Calculated properties

r2SCAN run on Pt₄Ni₅ (C2/m), (110) face, 6.7-Å-thick slab finished: WF = 4.9 eV
HSE06 run on Mg₂PdBi (P4/mmm), (110) face, 4.6-Å-thick slab finished: WF = 3.8 eV
r2SCAN+rVV10 run on HfCoSi (I4/mmm), (100) face, 9.2-Å-thick slab finished: WF = 4.3 eV
r2SCAN+SOC run on SrPdP (I4₁md), (100) face, 6.3-Å-thick slab finished: WF = 3.6 eV
r2SCAN run on CrIr (P-6m2), (11-20) surface, 9.3 Å film (remark: doubtful: the cells may be in different spin or electronic states, so their differences needn't come from the stated change) finished: WF = 4.7 eV
r2SCAN run on La₃Rh₂AgIn₃ (P-62m), (10-10) face, 19.6-Å-thick slab finished: WF = 2.7 eV
HSE06 run on NiCuAl₂ (Fm-3m), (110) face, 10.3-Å-thick slab (remark: doubtful) finished: WF = 4.7 eV
PBEsol run on Pt2Au2Cu3 (P-1), (100) surface, 8.1 Å film finished: WF = 5.1 eV
r2SCAN+SOC run on WAlO₄ (Cmmm), (100) face, 12.7-Å-thick slab finished: WF = 7.2 eV
r2SCAN run on LiRaAgAs2 (I-4m2), (100) surface, 9.2 Å film finished: WF = 2.9 eV
rSCAN run on SnPtO₄ (Cmmm), (100) face, 16.3-Å-thick slab finished: WF = 7.2 eV
LDA run on Zr₃Ti₂Zn (P4/mmm), (110) face, 8.6-Å-thick slab finished: WF = 4.1 eV
HSE06 run on Hf₂Ni₂Ga, (101)-cut slab, ~12 Å thick, indexed on the ordered crystal's axes, outermost Ni replaced by Pt finished: WF = 3.6 eV
PBEsol run on Ca₆AuAg (I4/mmm), (100) face, 7.8-Å-thick slab finished: WF = 2.9 eV
r2SCAN run on Ta₂W, (001)-cut slab, ~10 Å thick, outermost Ta replaced by Nb finished: WF = 3.8 eV
HSE06 run on TaCu (P4/nmm), (110) face, 7.9-Å-thick slab finished: WF = 4.3 eV
LDA run on CrIr₄, (110)-cut slab, roughly 8 Å in thickness, a {210} face of the cubic parent, outermost iridium substituted with cobalt finished: WF = 5.0 eV
r2SCAN run on La₂Pd₂In (P4/mbm), (100) face, 7.8-Å-thick slab finished: WF = 2.7 eV
HISS run on NbMo₄ (I4/m), (100) face, 10.6-Å-thick slab finished: WF = 4.3 eV
OFR2 run on TiCu8 (I4/mmm), (100) surface, 7.7 Å film finished: WF = 4.6 eV
HSE06 run on Nb₂Mo₃Si₁₀ (Fmmm), (001) face, 11.4-Å-thick slab finished: WF = 3.8 eV
r2SCAN run on vanadium monoboride (I4₁/amd), (110) face, 4.2-Å-thick slab finished: WF = 4.7 eV
PBEsol run on Ca2LaAu2 (P4/mbm), (101) surface, 7.6 Å film finished: WF = 2.9 eV
TASK run on dicobalt nitride (Pnnm), (100) face, 10.6-Å-thick slab finished: WF = 4.1 eV